{"formula": "SmHf2N3", "sg": "P-3m1", "xc": "r²SCAN", "bulk modulus [GPa]": 227}
{"formula": "LaOSbZn", "sg": "P4/nmm, #129", "case": "(103) surface plane", "xc": "r²SCAN+rVV10", "remark": "may be polar", "surface energy [J/m2]": 0.89}